Q: What does RPBE on rescaled r2SCAN geometries give for an interstitial carbon atom paired with a substitutional phosphorus atom on the copper site in Cu (Fm-3m) (108-atom host supercell) (remark: not checked against measurements)?
A: The binding energy (of the most stable configuration found, positive if they attract) is 0.334 eV.